Computed values

formula  space group  system  functional  remark  result
Ta2TiSi4Ge2  P1, triclinic  -  PBEsol  -  enthalpy of formation -0.5 eV per atom
PdNbZr2  P4/mmm, tetragonal  (1 1 0)-oriented surface, 9.5 Å thick  r²SCAN  -  average nearest-neighbor distance 2.800 Å; distance between the top and bottom atomic planes of the slab 7.264 Å; shortest interatomic distance 2.769 Å
AuAgPd4Cr2  I4/mmm, tetragonal  -  r²SCAN  -  density of states within about 0.4 eV of the Fermi energy 0.744 states/eV per atom; DOS spin polarization near E_F 59.50 %; Hill shear modulus 59.39 GPa; E_VRH 157.3 GPa; highest spin moment of any atom 3.665 μ_B; formation energy referenced to the P4/mmm phases of CrPd2Au and CrPd2Ag -3.875 meV atom⁻¹
IrB3  P6_3/mmc, hexagonal  neutral boron monovacancy (6-fold site), iridium-rich, 32 atoms/cell  optB88-vdW  doubtful: it includes the strain energy of another functional's geometry  E_form 0.4 eV
Ba4CuPt7  P2/m  far pair  r²SCAN  -  d_min(Cu–Cu) 5.621 Å
SrAlVO5  C2/c  neutral O vacancy (3-fold site), 32-atom cell, from the pure elements  r²SCAN  -  E_form 4.2 eV
CuGeSiP3  Cm, monoclinic  -  PET-OMAD-S (machine-learned potential)  -  K_0 94 GPa
LaAuS2  Pnnm  Cl substituting for S, 1 in 16  PET-MAD-S 1.6 (machine-learned potential)  -  energy of substitution -0.1 eV